compound & space group & functional & cell volume per atom [Å³ per atom] \\
\hline
GaAl$_{5}$Sb$_{6}$ & Pmm2 & r2SCAN meta-GGA & 29 \\